Simulation summary

crystal; case; method; remark; result
low-density amorphous structure of InGaZnO4 at 5.24 grams per cubic centimetre; "Ga atom (neighbours O at 1.88, 1.90 and 1.92 Å; H at 1.58 Å; nearest metal In at 3.05 Å; 1.58 Å from the defect) at an O vacancy holding one H (charge +1; as H on metal; the missing O was bonded to 2 Ga and 1 Zn; nearest metals Ga at 1.8 Å, Ga at 2.1 Å, Zn at 2.7 Å, In at 3.6 Å and In at 3.9 Å)"; HSE06 on r²SCAN geometries; "such values missed their lab check; a learned potential made the glass"; "quadrupole coupling C_Q of ⁷¹Ga -24.1 MHz; field-gradient asymmetry η 0.83"
HfO2 in the monoclinic P21/c phase with cation-site fractions of 6.25% Al and 3.12% Ti and a compensating O-site vacancy fraction of 1.56%; cell and ions relaxed to zero stress, single Hf29Al2TiO63 SQS cell; LDA; -; "mean static permittivity (at fixed strain) 17.8; lowest principal static permittivity (at fixed strain) 14.6; middle principal static permittivity (at fixed strain) 18.4; highest principal static permittivity (at fixed strain) 20.3"
atomic fluorine incorporated interstitially just below the Al-terminated (001) facet of θ-CuAl2; least strongly bound atom of the F adlayer (9.6 nm⁻², 7 per cell), lowest-energy site at a depth of 2.15 to 5 Å, other adatoms remaining on the surface; RPBE on rescaled rev-vdW-DF2 geometries; "the same calculation in rev-vdW-DF2 missed its lab check on pure metals; the layer reconstructs the surface, and other reconstructions may be lower"; energy relative to F on the surface 1.33 eV
amorphous 2:1:2 indium-gallium-zinc oxide; O atom (neighbours Ga at 1.92 Å (which has 5 O), Ga at 2.05 Å (5 O), In at 2.40 Å (7 O), In at 2.44 Å (6 O)), quenched, defect-free, sample ID 1, 1 eV broadening applied, energy calibrant: measured ZnO peak; r²SCAN with a full core hole; "such values missed their lab check; a learned potential made the glass"; "onset of the O K-edge absorption (where the cross-section reaches 0.25 Mb) 531.96 eV; centroid of the O K-edge absorption (over 528 to 548 eV) 538.36 eV; peak energy of the O K-edge absorption (1st of 2 peaks) 533.7 eV; peak energy of the O K-edge absorption (2nd of 2 peaks) 538.3 eV"
surface reaction CCHCHCHCCC_ads → CCHCHCHC_ads + C2_ads at the Al/Ni-terminated (110) surface of NiAl; -; harmonic transition-state theory on r²SCAN+rVV10//rev-vdW-DF2; the same calculation in rev-vdW-DF2 missed its lab check on barriers; "log10 of the forward rate constant in s⁻¹ (200 °C) 3.4; log10 of the forward rate constant in s⁻¹ (300 °C) 5.1; log10 of the forward rate constant in s⁻¹ (400 °C) 6.3; log10 of the backward rate constant in s⁻¹ (300 °C, per site at unit coverages) 2.4"
bare amorphous HfO2 surface; etch step CCl4(g) → CCl3 (near the surface, with no covalent bond to it) + Cl (on 1 Hf), where the CCl3 is held as a cation (CCl4 breaking its C-Cl bond), cell area 1.19 nm²; r²SCAN+rVV10; one patch of a glass that a learned potential made; "zero-point correction to the activation barrier (from the adsorbed state) -0.01 eV; zero-point correction to the transition-state energy (relative to the separated reactants) 0.01 eV; zero-point correction to the adsorption energy before reaction 0.02 eV; zero-point correction to the reaction energy (from the separated reactants to the product) 0.03 eV"
gas-phase reaction SnCl2(NHMe2) → SnCl2 + HNMe2; -; CCSD(T)//PBE0-D3(BJ); not checked against measurements; bond dissociation enthalpy at 298 K 113.7 kJ/mol
Hf substituting for Al at the 180° domain wall on (11-20) in wurtzite AlN; armchair IDB with a defect of charge +1 per 107 Å² of wall, coherent flat-wall migration; PBEsol on r²SCAN+rVV10 geometries; "not checked against measurements; uncorrected for its images' field, which can attract the wall"; "barrier for the wall to step through the defect (easier direction) 1.626 eV; barrier for the wall to step through the defect (harder direction) 1.626 eV; highest overall climb for the wall to pass the defect (easier direction) 1.921 eV; highest overall climb for the wall to pass the defect (harder direction) 1.921 eV"
the gas-phase reaction Si(CH3)3(N(CH3)2) + Si(O)(OSiH3)3 → Si(CH3)3(N(CH2)(CH3)) + Si(OH)(OSiH3)3; "second reactant: a molecular model of a non-bridging oxygen, which is an Si-O radical; surface modeled: silica"; ωB97M-V//ωB97X-D3(BJ); not checked against measurements; "reaction enthalpy at 298 K -130.4 kJ/mol; Gibbs energy of reaction at 100 °C and 1 bar -131.1 kJ/mol; Gibbs energy of reaction at 200 °C and 1 bar -132.0 kJ/mol; Gibbs energy of reaction at 300 °C and 1 bar -133.2 kJ/mol; Gibbs energy of reaction at 400 °C and 1 bar -134.6 kJ/mol"
a shorted capacitor of wurtzite Al0.67Sc0.33N (0001) between Al-ended RhAl(001) electrodes; 8 cation planes thick, ordered alloy with zigzag chains of the rarer cation, CsCl-type RhAl strained to fit the film, abrupt single-domain model, at the interface that the polarization points away from; r²SCAN+rVV10; "not checked against measurements; the electrode is strained by up to 5.3%"; "areal density of contacts from the film's N to the electrode's Al 10.9 per nm²; shortest length of contacts from the film's N to the electrode's Al 1.88 Å; mean length of contacts from the film's N to the electrode's Al 1.95 Å; areal density of contacts from the film's Sc to the electrode's Al 9.6 per nm²; shortest length of contacts from the film's Sc to the electrode's Al 2.82 Å; mean length of contacts from the film's Sc to the electrode's Al 3.05 Å"
In-Zn-O in the amorphous phase (In:Zn at. ratio 1:5); "O atom (bonded to 4 Zn; 2.86 Å from the defect) at interstitial H (charge -1; as H on metal; nearest metals Zn at 1.6 Å, Zn at 1.7 Å, Zn at 2.4 Å, Zn at 2.6 Å and Zn at 3.1 Å)"; HSE06 on r²SCAN geometries; "such values missed their lab check; a learned potential made the glass; usually not the lowest form at this charge"; quadrupole coupling C_Q of ¹⁷O -2.71 MHz
first intermediate in the aqueous cleavage of the Si-Si bond of SiH(NH2)2-SiH3 (a cluster model of silicon-rich nitride) by HF2⁻; "3 further explicit waters, etchant at 1 mol/L, associative path; at this point: adduct"; B3LYP-D4/C-PCM; -; "Si-Si distance (bond to the leaving group) 2.359 Å; Si-F distance (new bond) 1.741 Å; angle between the new bond and the bond to the leaving group 91 degrees"